First-principles data

amorphous indium-gallium oxide (1:5 In:Ga), Ga atom (bonded to 4 O at 1.83 to 1.92 Å), undefected host, quenched structure no. 6 by LAK on r2SCAN geometries (remark: such values missed their lab check; a learned potential made the glass) => quadrupole coupling C_Q of ⁷¹Ga 20.1 MHz